Calculated properties

Q: What does r²SCAN+rVV10 give for the reaction Zr(acac)2* + 2 F* → Zr vacancy + ZrF2(acac)2(g) at a top Zr atom (originally bonded to 6 F; already out on the surface, 6.4 Å from its lattice site) on fluorine-terminated m-ZrO2(-111) with a F surface density of 18.0 nm⁻² (in a rebuilt form of the surface, 1.33 nm² cell) (remark: not checked against measurements; the last uptake includes an O atom's return to its site; the surface has many rebuilt forms, and lower ones may exist; the surface is metastable, as it has a lower form)?
A: The energy cost of releasing the etch product from the surface into the gas phase is 3.75 eV.

Task: estimate the rev-vdW-DF2 result for bond scission in Si3H8* giving SiH3SiHSiH3* + H* on Si-terminated tetragonal WSi2(112) after adsorption of an additional 9.6 Si atoms nm⁻² (1.24 nm² cell) (remark: this method missed its lab check on clean surfaces' barriers).
Answer: intrinsic activation energy of the surface step, from the adsorbed reactant 0.29 eV and ETS relative to the gas-phase reactant -0.50 eV

Q: What does RPBE on rescaled r²SCAN geometries give for a freestanding (001) thin film (t = 2.83 nm) of Os2Al3 (space group I4/mmm) (20 atomic layers, both faces Al-terminated and cut 1.26 Å above the next Os layer, 300 K, current along [110]) (remark: not checked against measurements)?
A: The ballistic conductance per unit width for a Fermi level shift of -0.2 eV is 28.1 G₀/nm, the ballistic conductance per unit width for a Fermi level shift of -0.1 eV is 22.8 G₀/nm, the ballistic conductance per unit width for a Fermi level shift of +0.1 eV is 17.1 G₀/nm and the ballistic conductance per unit width for a Fermi level shift of +0.2 eV is 15.1 G₀/nm.

Task: estimate the G0W0@ωB97X-D3(BJ)//ωB97X-D3(BJ) result for gaseous Ni(OH)(acac) (name: (acetylacetonato)(hydroxo)nickel) (remark: not checked against measurements).
Answer: vertical ionization energy from occupied level 25 (counted from the HOMO, degenerate levels as one) 14.6 eV, vertical ionization energy from occupied level 26 (counted from the HOMO, degenerate levels as one) 14.9 eV, vertical ionization energy from occupied level 27 (counted from the HOMO, degenerate levels as one) 15.2 eV, vertical ionization energy from occupied level 28 (counted from the HOMO, degenerate levels as one) 15.2 eV, vertical ionization energy from occupied level 29 (counted from the HOMO, degenerate levels as one) 15.6 eV and vertical ionization energy from occupied level 30 (counted from the HOMO, degenerate levels as one) 15.6 eV

Task: estimate the r²SCAN+rVV10 result for tin(II) oxide (SnO) (space group P4/nmm) (litharge structure, in tension along [001], other stresses relaxed).
Answer: relative change in volume ΔV/V0 under 13.8% tensile strain 12.2 %, relative change in volume ΔV/V0 under 15% tensile strain 13.3 %, relative change in volume ΔV/V0 under 17.5% tensile strain 15.6 % and relative change in volume ΔV/V0 under 20% tensile strain 17.8 %

Q: What does ωB97M-V/C-PCM//B3LYP-D4 give for the aqueous cleavage of the Si-O bond of Si(OH)2F-OSiH3 (a cluster model of SiO2) by HF (1 further explicit water, etchant at 1 mol/L, an alternative to the lowest path found, associative path) (remark: this method missed its lab check; a structure keeps a stray imaginary mode)?
A: The Gibbs free energy barrier at 25 °C (largest rise from the reactants or any preceding minimum) is 75.1 kJ/mol.

Task: estimate the r2SCAN meta-GGA result for an In atom (bonded to 5 O; 3.89 Å from the defect) at interstitial H (charge -1; as H on metal; nearest metals In at 1.9 Å, In at 2.0 Å, Zn at 2.9 Å, In at 3.1 Å and In at 3.1 Å) in amorphous indium-zinc oxide (2:1 In:Zn) (remark: such values missed their lab check, which had only other elements; a learned potential made the glass; usually not the lowest form at this charge).
Answer: indium-115 quadrupolar coupling C_Q 240 MHz and EFG tensor asymmetry 0.49

Task: estimate the HSE06 on r²SCAN geometries result for an In atom (bonded to 5 O; to 6 O without the defect; 2.51 Å from the defect) at an O vacancy holding one H (charge +1; as H on metal; the missing O was bonded to 3 In; nearest metals In at 2.1 Å, In at 2.3 Å, In at 2.5 Å, In at 3.1 Å and In at 3.2 Å) in amorphous mixed oxide of indium, gallium and zinc in the atomic proportions 4:1:1 (remark: such values missed their lab check, which had only other elements; a learned potential made the glass).
Answer: indium-115 quadrupolar coupling C_Q 110 MHz

Task: estimate the HSE06 hybrid DFT result for Cl on O's site next to Y on Zr's site in monoclinic ZrO2 (space group P21/c) (charge -1, spin 1/2, on the O site with 3 Zr at a mean 2.09 Å, about C1 symmetry, nucleus: Zr with 7 O at 2.06 to 2.29 Å, 3.11 Å from the atom with the most spin) (remark: hardly checked against measurements for such a metal; much of the isotropic part may be the PAW potential's error; the isotropic part is numerically unsure by about 3 MHz; the orbital term is left out, and may be large; the isotropic part lacks core polarization).
Answer: ⁹¹Zr Fermi contact term A_iso 31.8 MHz

Q: What does r2SCAN meta-GGA give for an O atom (bonded to 3 In and 1 Zn; 3.14 Å from the defect) at interstitial H (charge -1; as a hydroxyl; nearest metals Ga at 2.4 Å, Ga at 2.5 Å, In at 2.6 Å, In at 2.9 Å and Ga at 3.3 Å) in amorphous In-Ga-Zn oxide (In:Ga:Zn = 3:2:1) (remark: not checked against measurements; a learned potential made the glass; metals trap two of the electrons, and in HSE06 such forms are almost never as stable as charge +1; without the cell's charged background, about 0.2 eV higher per unit of positive charge; with the core hole its sign may differ)?
A: The O 1s binding energy shift in the initial-state approximation, relative to the O mean in the pristine film is 0.04 eV and the initial-state contribution to the O 1s binding energy shift, referenced to the same atom with no defect present is 0.24 eV.

Q: What does RPBE//rev-vdW-DF2 give for the reaction N2* → 2 N* on Al-terminated Ni2Al3(10-11) (remark: not checked against measurements)?
A: The ΔEr (each adsorbed species calculated separately) is -2.92 eV.

Task: estimate the r²SCAN on r²SCAN+rVV10 geometries result for a C atom (in a molecule with no bond to the surface; bonded to 2 H and 2 C) of intact adsorbed EtCOOH on hydroxylated α-Al2O3(0001), with 15.3 bridging OH per nm² (coverage 0.73 per nm²).
Answer: Bader atomic charge q(C) in the electronic ground state 0.03 e, final-state partial charge on C from Bader analysis, including the charge of the core hole -1.07 e and adsorbate Bader electron gain in the core-hole state (overstates charge transfer) 0.07

Q: What does r²SCAN+rVV10 give for a parallel bilayer of MoSi2N4 with its upper layer shifted 1/6 of the cell's long diagonal from AbBcBbA AbBcBbA stacking (at -2% biaxial strain, sites lettered from the bottom, anions in capitals, AbBcBbA BcCaCcB is at 1/3) (remark: not checked against measurements)?
A: The energy relative to AbBcBbA BcCaCcB stacking is 32.98 meV per unit cell, the interlayer separation measured between the facing planes of atoms is 3.222 Å and the out-of-plane potential difference (top minus bottom, in vacuum) is 21.6 mV.

Task: estimate the rev-vdW-DF2 result for the reaction COOH* → CO2* + H* on Al/Cu-terminated η2-CuAl(001) (axes b < c < a) (remark: not checked against measurements).
Answer: ΔEr (each adsorbed species calculated separately) -0.52 eV

Q: What does HISS give for H interstitial in amorphous In-Sn-Zn-O (In:Sn:Zn = 1:1:1) (150-atom sample no. 4) (remark: a learned potential made the glass; the activation energy is too high, to judge by measurements on In-Ga-Zn oxides)?
A: The long-range migration barrier from the lowest-energy site, charge state +1 is 1.38 eV.

Q: What does DFT (PBEsol) give for In-doped antipolar orthorhombic Pbca ZrO2 with 6.25% In on the cation sites and 1.56% charge-compensating O vacancies on the O sites (clamped to the polar phase's (001) plane at 0% biaxial strain, in its own lowest orientation, one quasi-random Zr30In2O63 cell) (remark: not checked against measurements)?
A: The calculated bandgap energy (counting any defect levels) is 3.42 eV.

Q: What does harmonic transition-state theory on r²SCAN+rVV10//rev-vdW-DF2 give for the reaction AlO* → Al* + O* on Al/Ru-terminated RuAl(110) (remark: the same calculation in rev-vdW-DF2 missed its lab check on barriers; the slab's lower magnetic state isn't used)?
A: The log10 of the rate constant of the forward reaction in s⁻¹ at 200 °C is 10.7, the log10 of the rate constant of the forward reaction in s⁻¹ at 300 °C is 11.0, the log10 of the rate constant of the forward reaction in s⁻¹ at 400 °C is 11.3 and the log10 of the reverse reaction rate per site in s⁻¹ at unit coverages and 300 °C is 9.2.

Q: What does HSE06 on r²SCAN geometries give for an O atom (of a hydroxyl; neighbours Ga at 2.02 Å (which has 5 O), Zn at 2.04 Å (3 O), In at 2.29 Å (6 O); H at 0.974 Å; 0.97 Å from the defect) at interstitial H (charge -1; as a hydroxyl; nearest metals Zn at 2.3 Å, Ga at 2.3 Å, In at 2.5 Å, Ga at 2.8 Å and Ga at 3.0 Å) in amorphous mixed oxide of indium, gallium and zinc in the atomic proportions 1:4:1 (remark: such values missed their lab check; a learned potential made the glass; metals trap two of the electrons, and in HSE06 such forms are almost never as stable as charge +1)?
A: The ¹⁷O NMR quadrupolar coupling parameter C_Q is -5.20 MHz and the EFG tensor asymmetry is 0.21.

Task: estimate the HSE06 hybrid DFT result for a complex of a B antisite on the N site and substitutional Mg on the B site in hexagonal boron nitride (at the measured lattice, charge +2, spin 1/2, about Cs symmetry, nucleus: N with 3 B at 1.45 to 1.49 Å, 3.11 Å from the atom with the most spin, mean of 2 alike).
Answer: p-projected spin magnetization within the atom's PAW sphere 0.016 electrons

Q: What does PBE0-D3(BJ)//ωB97X-D3(BJ) give for gas-phase ligand exchange between GaH2(CH3) and SiH4 to form GaH3 and SiH3CH3 (remark: not checked against measurements)?
A: The ΔHr(T = 298 K) is -8.5 kJ/mol.

Task: estimate the ωB97M-V/C-PCM//B3LYP-D4 result for aqueous-phase oxidation by H2O2 of the Si-H bond in silicon modeled as a SiH(SiH3)F-H cluster (3 further explicit waters, etchant at 1 mol/L, multistep oxidation) (remark: this method missed its lab check; the change with temperature is unreliable).
Answer: log10(k_Eyring/s⁻¹) per bond at 80 °C with 1 mol/L etchant -6.6

Task: estimate the r2SCAN meta-GGA result for an O atom (neighbours Zn at 2.05 Å (which has 4 O), In at 2.10 Å (4 O), In at 2.15 Å (6 O), In at 2.17 Å (4 O); 2.68 Å from the defect) at an O vacancy with one H 2.2 Å away (charge -1; as H on metal; the missing O was bonded to 3 In and 1 Ga; the metals nearest to the vacant site are Ga at 1.6 Å, In at 2.2 Å, In at 2.5 Å, In at 2.5 Å and Ga at 3.4 Å) in amorphous In-Ga-Zn oxide (In:Ga:Zn = 2:1:2) (remark: not checked against measurements; a learned potential made the glass; it may ionize in a larger cell; metals trap two of the electrons, and in HSE06 such forms are almost never as stable as charge +1; without the cell's charged background, about 0.2 eV higher per unit of positive charge; with the core hole its sign may differ).
Answer: O 1s binding energy shift in the initial-state approximation, relative to the O mean in the pristine film 1.03 eV and initial-state contribution to the O 1s binding energy shift, referenced to the same atom with no defect present 0.53 eV

Task: estimate the rev-vdW-DF2 result for the reaction Rh(acac)(cod)* → Rh(acac)* + cod* on Rh(111) precovered with 11.4 Al per nm² (1.57 nm² cell, acac: acetylacetonate, cod: 1,5-cyclooctadiene) (remark: this method missed its lab check on clean surfaces' barriers; the layer has a lower arrangement that the search missed; the barrier may be far too high, as the path may not begin at the reactant's lowest pose; the saddle has no imaginary mode on a rigid slab; the surface itself rearranges; the search may have missed a lower arrangement of the layer; the clean surface's value is doubtful; it binds differently on the clean surface).
Answer: TS energy shift, covered minus clean surface, gas-referenced -1.80 eV

Task: estimate the ωB97M-V/SMD//B3LYP-D4 result for the scission of the Si-N bond of SiF3-NHSiH3 (a Si3N4 model cluster) by OH⁻ in aqueous solution (2 further explicit waters, etchant at 1 mol/L, associative path) (remark: this method missed its lab check; the change with temperature is unreliable; ωB97M-V's Si-N barriers are far below those from measured etch rates).
Answer: Gibbs free energy barrier at 80 °C (largest rise from the reactants or any preceding minimum) 64.3 kJ/mol and log10(k_Eyring/s⁻¹) per bond at 80 °C with 1 mol/L etchant 3.4